Calculated properties

Crystal  Case  Method  Remark  E_a (from the adsorbed state) [eV]  TS energy relative to isolated reactants [eV]
α-cristobalite SiO2(101) with 4.9 single silanols per nm²  reaction O-InMe2* + MeNH2 → O-InMe(NHMe)* + CH4 (co-reactant's ligand exchange; following O-H* + InMe3 → O-InMe2* + CH4; the grafted In is bonded to one O and one OH of the surface), 1.63 nm² cell  HSE06-D3(BJ)//r²SCAN+rVV10  r2SCAN+rVV10 missed its lab check on barriers  1.29  0.22